crystal  space group  case  functional  remark  result
a-HfO2/a-In3GaZn2O8 stack  -  Zn atom (bonded to 3 O at 1.86 to 1.92 Å; 1.3 Å from the defect's centre; 1.5 Å into the amorphous In3GaZn2O8 from the interface) at an O vacancy with added 2 H (charge +4; 0.3 Å into the amorphous In3GaZn2O8 from the interface) in a stack  HSE06 ΔSCF  atoms' shifts narrowly missed their lab check; one small model of the interface; includes a wider rearrangement of the stack; the passivant doesn't stay bonded at the defect  E_B − ⟨E_B⟩ for Zn 2p (average taken inside the amorphous In3GaZn2O8 without the defect) 1.65 eV
gas-phase dissociation CrO2(OH)(OtBu)⁻ → CrO2(OH)⁻ + OtBu  -  -  ωB97M-V//ωB97X-D3(BJ)  not checked against measurements; the double hybrid and the other functionals disagree  dissociation energy (T = 0 K) 3.05 eV
wurtzite AlN  P63mc  Ti_Al–Ga_Al pair, charge 0, spin 1/2, about C1 symmetry, nucleus: Al with 4 N at 1.87 to 1.89 Å, 3.19 Å from the atom with the most spin  HSE  the isotropic part lacks core polarization  isotropic hyperfine parameter a for ²⁷Al 8.03 MHz; ²⁷Al anisotropic hyperfine constant b (A∥ = a + 2b) 0.80 MHz
molybdenite (MoS2)  P63/mmc  V_S–C_S pair, 2H polytype, at the measured lattice, charge 0, C3v symmetry, local vibrational mode: the highest of 2, 2-fold degenerate  GGA-PBEsol  -  vibrational frequency in the harmonic approximation 724 1/cm
amorphous indium gallium zinc oxide with an atomic ratio of In:Ga:Zn = 2:1:2  -  In atom (bonded to 4 O and 1 H; to 5 O without the defect; 2.17 Å from the defect) at an O vacancy holding two H (charge +2; as one H on metal and a hydroxyl; the missing O was bonded to 1 In, 1 Ga and 1 Zn; nearest metals Ga at 1.7 Å, In at 2.3 Å, Zn at 2.4 Å, In at 3.3 Å and Zn at 3.4 Å)  r²SCAN  not checked against measurements; a learned potential made the glass; without the cell's charged background, about 0.2 eV higher per unit of positive charge; with the core hole its sign may differ  initial-state In 1s core-level binding energy shift relative to the In average in the defect-free film 0.61 eV; initial-state indium 1s core-electron binding energy minus that of the same atom without the defect 0.82 eV
association complex formed by AlF3 and SiH(CH3)3 in the gas phase before they exchange ligands to yield AlHF2 and SiF(CH3)3  -  spin singlet  PW6B95-D3(BJ)//ωB97X-D3(BJ)  not checked against measurements  ΔH_298 with respect to the isolated reactants -70.9 kJ/mol
RuO4 on NH2/H-terminated Si(100)-(2×1), one of each per dimer, with the NH2 groups all on one side of the dimer row  -  0.85 intact molecules per nm²  HSE06-D3//r²SCAN+rVV10  not checked against measurements; the gap nearly closes, so it's sensitive to the cell and method; at best metastable, as a reacted form is lower in r2SCAN+rVV10; a bond of the surface opens  adsorbate binding energy E_b (more negative = stronger binding) -3.58 eV
pristine GaN(10-10)  -  ordered monolayer of the carboxylic acid C12H22O2 (R-COOH → RCOO* + H*, R = undec-10-enyl, H* on a surface anion), molecular coverage 3.04 nm⁻², 1 per periodic cell  optB88-vdW on rev-vdW-DF2 geometries  this kind of calculation missed its lab check; such changes were mostly too negative  change in work function after coating, taken as the vacuum-level step with band bending neglected -1.12 eV
MoBr* → Mo* + Br* on Mo(111)  -  -  RPBE//rev-vdW-DF2  this method puts whole depositions too far uphill  ΔE_r (each adsorbed species calculated separately) 0.13 eV
a shorted capacitor of polar (Pca21) Hf0.5Zr0.5O2 (001) between O-ended RuO2(100) electrodes  -  8 cation planes thick, ordered alloy, rutile RuO2 strained to fit the film, abrupt single-domain model, polarization counted from cubic fluorite, with 1 O removed for each outermost cation at its top interface, polarized toward the top interface, at the interface that the polarization points toward  r²SCAN+rVV10  not checked against measurements; an electrode reconstructed; the film reconstructed here  areal density of Zr(film)–O(electrode) contacts 13.9 per nm²; closest Zr(film)···O(electrode) contact 2.00 angstrom; avg. contact length, film Zr to electrode O 2.16 angstrom; areal density of Hf(film)–O(electrode) contacts 10.1 per nm²; closest Hf(film)···O(electrode) contact 2.01 angstrom; avg. contact length, film Hf to electrode O 2.08 angstrom
amorphous In-Zn oxide (In:Zn = 2:1)  -  O atom (neighbours In at 2.14 Å (which has 5 O), In at 2.23 Å (6 O), In at 2.30 Å (6 O), In at 2.33 Å (4 O); 2.84 Å from the defect) at an O vacancy with one H 3.3 Å away (charge 0; as H on metal; the missing O was bonded to 1 In and 2 Zn; the metals nearest to the vacant site are In at 2.0 Å, In at 2.0 Å, In at 2.6 Å, In at 2.7 Å and In at 3.8 Å)  HSE06 on r²SCAN geometries  not checked against measurements; a learned potential made the glass; it may ionize in a larger cell; this form is never the stable one in HSE06  isotropic hyperfine interaction constant of the ¹⁷O nucleus -54.1 MHz; ¹⁷O hyperfine principal value (smallest in magnitude) -44.8 MHz; intermediate-magnitude principal value of the ¹⁷O hyperfine tensor -45.3 MHz; largest-magnitude principal value of the ¹⁷O hyperfine tensor -72.3 MHz
amorphous InGaZnO4 quenched at 3 K/ps  -  O atom (bonded to 2 In and 1 Zn; to 3 In and 1 Zn without the defect; 3.40 Å from the defect) at interstitial H (charge +1; as a hydroxyl; nearest metals In at 2.6 Å, In at 2.6 Å, In at 2.6 Å, Zn at 2.7 Å and Zn at 3.0 Å)  LAK on r²SCAN geometries  such values missed their lab check; a learned potential made the glass; the sign means little, as η is near 1  ¹⁷O C_Q 2.74 MHz
GeO2 (amorphous)  -  one NH3 molecule, at rest in the deepest energy well of a single cell, centered 2.58 Å from the closest atom of the undisturbed matrix, with a closest contact of 2.02 Å between N and Ge  r²SCAN+rVV10  a learned potential made the glass  net Bader charge on the molecule 0.20 e; maximum bond length in the molecule 1.033 angstrom; maximum displacement d_max of any glass atom 0.52 angstrom; ΔE_strain of the amorphous host 0.93 eV
HfAl2O5 (amorphous)  -  one Ne atom, at rest in the deepest energy well of a single cell, centered 2.37 Å from the closest atom of the undisturbed matrix, with a closest contact of 2.45 Å between Ne and O  r²SCAN+rVV10  a learned potential made the glass  harmonic vibrational frequency of the guest's highest mode with the glass atoms frozen 280 1/cm; 2nd highest harmonic normal-mode frequency of the gas species with the glass network fixed 210 1/cm; 3rd highest harmonic frequency of the guest (host atoms fixed) 140 1/cm
amorphous In2O3  -  O atom (bonded to 4 In; 3.24 Å from the defect) at an O vacancy holding one H (charge -1; as H on metal; the missing O was bonded to 4 In; nearest metals In at 1.9 Å, In at 2.2 Å, In at 2.4 Å, In at 2.4 Å and In at 3.4 Å)  r²SCAN  not checked against measurements; a learned potential made the glass; it may ionize in a larger cell; metals trap two of the electrons, and in HSE06 such forms are almost never as stable as charge +1; includes a lasting rearrangement of the glass; without the cell's charged background, about 0.2 eV higher per unit of positive charge; with the core hole its sign may differ  initial-state O 1s core-level binding energy shift relative to the O average in the defect-free film -0.07 eV; initial-state oxygen 1s core-electron binding energy minus that of the same atom without the defect -0.01 eV
monoclinic ZrO2  -  H_i–C_O pair, charge +3, on the O site with 3 Zr at 2.05 to 2.16 Å, atom: C with 1 H at 1.09 Å, 2 O at 1.44 to 1.46 Å and 3 Zr at 2.24 to 2.77 Å, part of the defect  r²SCAN ΔSCF  such values missed their lab check; less sure, as charge may have moved towards the hole  C 1s XPS chemical shift vs. interstitial C (q = +4) -5.21 eV; final-state relaxation contribution to the C 1s BE shift (reference: C interstitial at charge +4) -0.61 eV